According to r2SCAN meta-GGA, the Co_{Zn} defect in ZnSe (most stable geometry for each charge state) (remark: not checked against measurements) has a V_rel (q = 0) of -2.2 Å3, a slope of the defect formation energy versus biaxial strain in the (001) plane (tensile positive) for charge state 0 of 8 meV/% and a strain derivative of the defect formation energy under uniaxial tension along [110], charge state 0 of 4 meV/%.
At the r2SCAN meta-GGA level, the S_{i} defect in 3C-SiC (in the lowest-energy configuration along its migration path) (remark: depends on the cell's size; not checked against measurements) shows a V_rel (q = 0) of 18.5 Å3.
At the r2SCAN meta-GGA level, the Cu_{i} defect in zircon-type ZrSiO4 (in the lowest-energy configuration along its migration path) (remark: not checked against measurements) shows a relaxation volume at charge +2, Fermi level at the top of the valence band of 8.3 Å3 and a relaxation volume at charge +2, Fermi level at the bottom of the conduction band of 17.1 Å3.
According to HSE06 hybrid DFT, a Hf_{Al}-S_{N} pair in AlN (most stable geometry for each charge state) (remark: the pair may not be bound; not checked against measurements) has a relaxation volume at charge +2, Fermi level at the top of the valence band of 20.4 Å3, a relaxation volume at charge +2, Fermi level at the bottom of the conduction band of 34.4 Å3, a dΔE_f/dε for (001) in-plane biaxial strain (positive in tension), q = +2, εF = 0 at the VBM of -329 meV/% and a strain sensitivity of the charged-state formation energy at the VBM, q = +2, uniaxial tensile stress along [100], signed per unit tensile strain of -117 meV/%.
At the r2SCAN meta-GGA level, a C_{O}-Cu_{i} pair in alpha-Al2O3 (most stable geometry for each charge state) (remark: the spin is unsure; not checked against measurements) shows a relaxation volume at charge +1, Fermi level at the top of the valence band of 15.2 Å3 and a relaxation volume at charge +1, Fermi level at the bottom of the conduction band of 23.1 Å3.
At the HSE06 hybrid DFT level, an Al_{Zr}-Ti_{Hf} pair in ZrHfO4 in Pc, No. 7 (alloy with ordered site occupancies, energetically preferred defect structure taken separately for each charge) (remark: not checked against measurements) shows a relaxation volume at charge -2, Fermi level at the top of the valence band of -0.5 Å3 and a relaxation volume at charge -2, Fermi level at the bottom of the conduction band of -4.0 Å3.
According to DFT (PBEsol), a Re_{Pt}-V_{Pt} pair in Pt (in the lowest-energy configuration along its migration path) (remark: this method missed its lab check) has a trace of the relaxation volume tensor of -7.6 Å3.
At the r2SCAN meta-GGA level, a Ge_{Ga}-Mg_{Ga} pair in GaN (most stable geometry for each charge state) (remark: not checked against measurements) shows a V_rel (q = 0) of 1.7 Å3, a slope of the defect formation energy versus biaxial strain in the (001) plane (tensile positive) for charge state 0 of -46 meV/%, a lowest slope of formation energy vs. tensile strain among defect orientations, uniaxial stress along [100], charge 0 of -22 meV/% and a rate of change of the formation energy with uniaxial-stress tensile strain along [100], q = 0, highest value over orientations of -13 meV/%.
According to r2SCAN meta-GGA, Rh on Ge's site in rutile GeO2 in P42/mnm (in its lowest form at each charge) (remark: not checked against measurements) has a relaxation volume at charge +1, Fermi level at the top of the valence band of 3.8 Å3 and a relaxation volume at charge +1, Fermi level at the bottom of the conduction band of 12.0 Å3.
At the r2SCAN meta-GGA level, a Ga_{Zr}-La_{Zr} pair in monoclinic ZrO2 in P21/c, No. 14 (most stable geometry for each charge state) (remark: not checked against measurements) shows a relaxation volume at charge -2, Fermi level at the top of the valence band of 13.0 Å3, a relaxation volume at charge -2, Fermi level at the bottom of the conduction band of 12.8 Å3, a dΔE_f/dε for (001) in-plane biaxial strain (positive in tension), q = -2, εF = 0 at the VBM of -153 meV/% and a strain sensitivity of the charged-state formation energy at the VBM, q = -2, uniaxial tensile stress along [100], signed per unit tensile strain of -141 meV/%.
At the HSE06 hybrid DFT level, a S_{As}-Sn_{Ga} pair in GaAs (most stable geometry for each charge state) (remark: the pair may not be bound) shows a relaxation volume at charge +2, Fermi level at the top of the valence band of 11.7 Å3, a relaxation volume at charge +2, Fermi level at the bottom of the conduction band of 49.2 Å3, a dΔE_f/dε for (001) in-plane biaxial strain (positive in tension), q = +2, εF = 0 at the VBM of -60 meV/%, a rate of change of the formation energy with uniaxial-stress tensile strain along [110], q = +2, Fermi energy at the valence band edge, lowest value over orientations of -31 meV/% and a maximum strain derivative of the defect formation energy over orientations, uniaxial tension along [110], charge state +2, Fermi level at the VBM of -28 meV/%.
At the r2SCAN meta-GGA level, a C_{O}-Ta_{Hf} pair in ferroelectric orthorhombic HfO2 (most stable geometry for each charge state) (remark: not checked against measurements) shows a relaxation volume at charge -1, Fermi level at the top of the valence band of 3.3 Å3, a relaxation volume at charge -1, Fermi level at the bottom of the conduction band of 1.5 Å3, a dΔE_f/dε for (001) in-plane biaxial strain (positive in tension), q = -1, εF = 0 at the VBM of -40 meV/% and a strain sensitivity of the charged-state formation energy at the VBM, q = -1, uniaxial tensile stress along [100], signed per unit tensile strain of -1 meV/%.
At the HSE06 hybrid DFT level, C on O's site next to Sn on Si's site in alpha-quartz SiO2 in P3221 (in its lowest form at each charge) (remark: the spin is unsure; not checked against measurements) shows a V_rel (q = 0) of 22.5 Å3, a slope of the defect formation energy versus biaxial strain in the (001) plane (tensile positive) for charge state 0 of -75 meV/%, a lowest slope of formation energy vs. tensile strain among defect orientations, uniaxial stress along [100], charge 0 of -82 meV/% and a rate of change of the formation energy with uniaxial-stress tensile strain along [100], q = 0, highest value over orientations of -5 meV/%.
According to r2SCAN meta-GGA, one Cl atom captured by the C monovacancy in AlTi2C in P63/mmc, No. 194 (nearest neighbors of Cl: 6 Ti) (remark: rough, from a coarse k-mesh) has a trace of the relaxation volume tensor of 5.1 Å3.
According to DD-r2SCAN, a B_{Si}-P_{Si} pair in hafnon (HfSiO4) (most stable geometry for each charge state) (remark: not checked against measurements) has a relaxation volume at charge +1, Fermi level at the top of the valence band of -7.2 Å3 and a relaxation volume at charge +1, Fermi level at the bottom of the conduction band of -3.3 Å3.
According to DD-r2SCAN, a Fe_{Ga}-Si_{Ga} pair in monoclinic Ga2O3 (most stable geometry for each charge state) (remark: the pair may not be bound; not checked against measurements) has a relaxation volume at charge +2, Fermi level at the top of the valence band of -4.8 Å3 and a relaxation volume at charge +2, Fermi level at the bottom of the conduction band of 9.5 Å3.
According to r2SCAN meta-GGA, carbon hopping between interstitial positions in Ta2N in P-31m, No. 162 (C on a N site with the N atom pushed out at rest, highest saddle for 3D diffusion, C coordinated by 4 Ta, host N displaced from lattice sites) (remark: rough, from a coarse k-mesh) has a trace of the relaxation volume tensor of 7.7 Å3.
According to r2SCAN meta-GGA, the B_{i} defect in CoSi in P213, No. 198 (most stable position, B coordination: 3 Si + 4 Co) (remark: rough, from a coarse k-mesh) has a trace of the relaxation volume tensor of 8.1 Å3.
At the HSEsol level, a V_{Be}-V_{Be} pair in wurtzite BeO in P63mc, No. 186 (most stable geometry for each charge state) (remark: not checked against measurements) shows a V_rel (q = 0) of 4.2 Å3, a slope of the defect formation energy versus biaxial strain in the (001) plane (tensile positive) for charge state 0 of -84 meV/%, a lowest slope of formation energy vs. tensile strain among defect orientations, uniaxial stress along [100], charge 0 of -73 meV/% and a rate of change of the formation energy with uniaxial-stress tensile strain along [100], q = 0, highest value over orientations of 32 meV/%.
At the r2SCAN meta-GGA level, a N_{O}-Zn_{In} pair in c-In2O3 (most stable geometry for each charge state) (remark: not checked against measurements) shows a relaxation volume at charge +2, Fermi level at the top of the valence band of 4.8 Å3 and a relaxation volume at charge +2, Fermi level at the bottom of the conduction band of 15.6 Å3.
According to HSE06 hybrid DFT, a Mg_{C}-N_{C} pair in cubic diamond (C) (most stable geometry for each charge state) has a relaxation volume at charge +1, Fermi level at the top of the valence band of 9.8 Å3, a relaxation volume at charge +1, Fermi level at the bottom of the conduction band of 10.6 Å3, a dΔE_f/dε for (001) in-plane biaxial strain (positive in tension), q = +1, εF = 0 at the VBM of -506 meV/%, a rate of change of the formation energy with uniaxial-stress tensile strain along [110], q = +1, Fermi energy at the valence band edge, lowest value over orientations of -282 meV/% and a maximum strain derivative of the defect formation energy over orientations, uniaxial tension along [110], charge state +1, Fermi level at the VBM of -219 meV/%.
At the HSEsol level, a Ga_{Mg}-Li_{Mg} pair in MgO (most stable geometry for each charge state) (remark: not checked against measurements) shows a relaxation volume at charge +1, Fermi level at the top of the valence band of -0.9 Å3 and a relaxation volume at charge +1, Fermi level at the bottom of the conduction band of 9.2 Å3.
According to HSE06 hybrid DFT, a Mg_{Si}-Ti_{Si} pair in beta-Si3N4 (most stable geometry for each charge state) (remark: not checked against measurements) has a relaxation volume at charge -2, Fermi level at the top of the valence band of 16.9 Å3, a relaxation volume at charge -2, Fermi level at the bottom of the conduction band of 12.4 Å3, a dΔE_f/dε for (001) in-plane biaxial strain (positive in tension), q = -2, εF = 0 at the VBM of -311 meV/%, a rate of change of the formation energy with uniaxial-stress tensile strain along [100], q = -2, Fermi energy at the valence band edge, lowest value over orientations of -111 meV/% and a maximum strain derivative of the defect formation energy over orientations, uniaxial tension along [100], charge state -2, Fermi level at the VBM of -62 meV/%.
At the HSE06 hybrid DFT level, a V_{Ge}-F_{i} pair in Ge (most stable geometry for each charge state) (remark: the spin is unsure) shows a relaxation volume at charge -1, Fermi level at the top of the valence band of -1.8 Å3, a relaxation volume at charge -1, Fermi level at the bottom of the conduction band of -10.0 Å3, a (dE_f/dε_∥)_min over orientations, (001) biaxial strain, tension positive, q = -1, EF = E_VBM of 7 meV/%, a (dE_f/dε_∥)_max over orientations, (001) biaxial strain, tension positive, q = -1, EF = E_VBM of 18 meV/%, a rate of change of the formation energy with uniaxial-stress tensile strain along [110], q = -1, Fermi energy at the valence band edge, lowest value over orientations of -35 meV/% and a maximum strain derivative of the defect formation energy over orientations, uniaxial tension along [110], charge state -1, Fermi level at the VBM of 49 meV/%.